- Cd1 K2 P2 Rb2 [R3m]: DFT-HSE06 computed energy band gap 1.4 eV
- Zr3Se, (110) film, about 8 Å thick, with Ti for the outermost Zr: DFT-HSE06 computed energy band gap 0.0 eV
- FeCo2Pt [I-4m2], (100) surface, 7.2 Å film: BEEF-vdW computed energy band gap 0.0 eV
- Cs3RbK2Sb2 [P3m1], (11-20) surface, 15.4 Å film: sX-LDA computed energy band gap 0.2 eV
- Ag4 Cu3 [I4mm], (100) face, 4.2 Å thick film: DFT-HSE06 computed energy band gap 0.0 eV
- Nb1 W1 [Cmmm], (010) face, 11.3 Å thick film: LDA+SOC computed energy band gap 0.0 eV
- Mn1 Mo5 Nb6 [Immm], (001) face, 13.4 Å thick film: DFT-HSE06 computed energy band gap 0.0 eV
- Al1 Mn1 Ni1 Ru1 [F-43m], (110) face, 6.2 Å thick film: DFT-HSE06 computed energy band gap 0.0 eV
- Ag8 Au1 [I4/mmm], (100) face, 4.3 Å thick film: DFT-HSE06 computed energy band gap 0.0 eV
- tetragonal YLF: HISS computed energy band gap 11.5 eV [measured: optical gap 10.5 eV (host band transition energy)]
- YC (yttrium monocarbide) [C2/m], (010) face, 7.0 Å thick film: HSE12s computed energy band gap 0.0 eV
- H2 Ra2 Te1 [I4/mmm]: vdW-DF2 computed energy band gap 1.8 eV
- Ag1 Cu1 Hf1 In1 [F-43m], (110) face, 11.5 Å thick film: DFT-HSE06 computed energy band gap 0.0 eV
- Au2 Bi1 Sn1 [P-6m2], (11-20) face, 4.5 Å thick film: DFT-HSE06 computed energy band gap 0.0 eV
- Co1 Cu2 Ni2 [P-3m1]: DFT-r2SCAN computed energy band gap 0.0 eV
- B2 barium selenide: PBEsol0 computed energy band gap 2.7 eV [measured: BaSe (Fm-3m): band gap 3.7 eV]
- Ag1 Br6 Cs2 Cu1 [I4/mmm], (100) face, 3.7 Å thick film: DFT-HSE06 computed energy band gap 1.2 eV
- Co1 Mn1 [P-3m1], (10-10) face, 4.2 Å thick film: DFT-PBEsol (remark: doubtful) computed energy band gap 0.0 eV
- ordered Ba₀.₅Ca₀.₅As [P-6m2], (11-20) face, 9.5 Å thick film: DFT-PBEsol computed energy band gap 0.0 eV
- As1 Ca2 H2 P1 Zn2 [Cm]: DFT-HSE06 computed energy band gap 1.7 eV
- Ag (silver), (311)-oriented slab, thickness ≈ 10 Å: DFT-r2SCAN computed energy band gap 0.0 eV
- Ge1 Mn1 Si1 [Fmm2]: HSE12s computed energy band gap 0.0 eV
- Ni1 Pt1 Y1 [P-62m]: DFT-HSE06 computed energy band gap 0.0 eV
- YSeF [P4/nmm], (101) surface, 10.1 Å film: HSEsol computed energy band gap 2.6 eV